Computed values

Within r²SCAN, BaIn2ZrSe6 [C2/m] is found to have an E_form of -1.2 eV per atom.
Within r²SCAN, CaScCF [R-3m] is found to have a net magnetization of 0.0 μ_B/atom.
MoGe3P5 [P-3] was studied in r2SCAN+rVV10, where its net magnetization equals 0.0 μ_B/atom.
Within r²SCAN, vanadium monoxide (VO) [C2/m] is found to have a theoretical electronic band gap of 0.0 eV.
Within an independent-particle absorption spectrum (r2SCAN, shifted to HSE06's gap), corundum-type Mg4Nb2O9 (gap: HSE06, wavelength: 589, thickness: 500) is found to have a theoretical absorption onset relative to the band gap of 0.04 eV, a 589 nm refractive index of 2.00 and a birefringence at a wavelength of 589 nm of 0.073.
Within r²SCAN, Ca2GaNbN4 [I-4] is found to have an E_form of -1.1 eV per atom.
CuSiO3 [Cmc21] was studied in r2SCAN+U, where its mass per unit volume equals 3.98 g/cm^3 and its energy relative to competing phases equals 43 meV atom⁻¹.
Within r²SCAN, Fe9B [P63/mmc] is found to have a mass per unit volume of 7.75 g/cm^3, an energy relative to competing phases of 92 meV atom⁻¹, an E_coh of 4.80 eV per atom and a N(E_F) of 0.40 per eV per atom.
LiPtSb [P6_3/mmc] was studied in a learned potential, where its energy of the lowest competing structure found in a search relative to this crystal (both relaxed with a machine-learning potential, not DFT) equals -56 meV atom⁻¹.
A (01-12) slab of Nb2V3Ge [R-3m] was studied in GGA-PBEsol, where its surface energy equals 2.6 J m-2.
Within GGA-PBEsol, a (10-12) slab of Mn2GeC [P6_3/mmc] is found to have a vacuum work function of 4.3 eV.
Bi2FeO5 [P2_1] was studied in r2SCAN+U+rVV10 (remark: the magnetic order is undecided), where its net magnetization equals 0.2 μ_B/atom.
CuCoSe2 [R3m] (spin-restricted) was studied in r²SCAN, where its mass per unit volume equals 6.14 g/cm^3, its E_coh equals 3.52 eV per atom and its N(E_F) equals 0.678 per eV per atom.
Within HSE, boron oxide (B2O3) [Fdd2] is found to have a theoretical electronic band gap of 8.7 eV. When B2O3 (phase not stated) is measured, the band gap is 9.0 eV.
Within r2SCAN+rVV10, Mg2NiP2 [P6_3/mmc] is found to have a theoretical electronic band gap of 0.0 eV.
P3O6F3 [R3m] was studied in r2SCAN+rVV10, where its bulk elastic modulus equals 15 GPa.
Cu7Ni2H6Si12CO38 [P-1] was studied in r2SCAN+U+rVV10, where its mass per unit volume equals 3.55 g/cm^3 and its energy relative to competing phases equals 33 meV atom⁻¹.
Within r²SCAN, SrIrO4 [Pbcn] is found to have a largest site-resolved magnetic moment of 0.93 μ_B, a magnetization of 0.00 T and an energy of the lowest non-ferromagnetic order relative to the ferromagnetic state of -145 meV per magnetic atom.
Within r2SCAN+rVV10, Zn3Sb2P4 [P21] is found to have a theoretical electronic band gap of 0.3 eV.
ScTaMn4 [R3m] was studied in r²SCAN, where its largest site-resolved magnetic moment equals 2.75 μ_B, its magnetization equals 0.54 T and its absolute spin polarisation at the Fermi level equals 56 %.
Within r2SCAN+U, YCoMnO5 [P-1] (remark: the magnetic order is undecided) is found to have a net magnetization of 0.2 μ_B/atom.
GaRhF6 [P2_1/c] was studied in r²SCAN, where its volume equals 12 Å³ per atom.
molybdenum(III) oxide (Mo2O3) [R-3c] was studied in r2SCAN+U, where its bulk elastic modulus equals 185 GPa.
Within r²SCAN, Pt2CrTe2 [R3m] is found to have a mass per unit volume of 9.59 g/cm^3, an energy relative to competing phases of 308 meV atom⁻¹, an E_coh of 4.02 eV per atom and a N(E_F) of 0.47 per eV per atom.